Simulation summary

formula & space group & method & bulk modulus B [GPa] \\
\hline
CsNaS & P4/nmm & r²SCAN+rVV10 & 25 \\
Bi$_5$S$_8$ & F-43m & r²SCAN+rVV10 & 36 \\